Simulation summary

According to r2SCAN+rVV10, a 5-atom Cu cluster on α-cristobalite SiO2(101) with 4.9 F per nm² (lowest heaped or upright form) has a shortest Cu-Cu distance within the cluster of 2.30 Å, a shortest distance to a surface O atom of 2.05 Å, a net Bader charge on the cluster of 0.09 e, a net Hirshfeld spin moment on the cluster of 1.0 μB and an adhesion energy against the free cluster frozen in this shape (positive if bound) of 0.90 eV.

According to DFT-PBEsol, a 5-atom Cu cluster on bare θ-TaN(0001), ending in Ta (lowest flat-lying form) has a shortest Cu-Cu distance within the cluster of 2.56 Å, a shortest distance to a surface Ta atom of 2.45 Å, a net Bader charge on the cluster of -1.85 e, a net Hirshfeld spin moment on the cluster of 0.0 μB and an adhesion energy against the free cluster frozen in this shape (positive if bound) of 13.38 eV.

At the r2SCAN+rVV10 level, a 6-atom Cu cluster on bare β-Si3N4(0001) (lowest heaped or upright form) (remark: the surface is metastable, as it has a lower form) shows a shortest Cu-Cu distance within the cluster of 2.34 Å, a shortest distance to a surface N atom of 1.91 Å, a net Bader charge on the cluster of 1.21 e, a net Hirshfeld spin moment on the cluster of 0.0 μB and an adhesion energy against the free cluster frozen in this shape (positive if bound) of 12.59 eV.

According to r2SCAN+rVV10, Cu_4 on bare Si(100)-p(2×2) with tilted (buckled) dimers (most favorable lying-down configuration) has a shortest Cu-Cu distance within the cluster of 2.39 Å, a shortest distance to a surface Si atom of 2.35 Å, a net Bader charge on the cluster of 0.23 e, a net Hirshfeld spin moment on the cluster of 0.0 μB and an adhesion energy against the free cluster frozen in this shape (positive if bound) of 8.47 eV.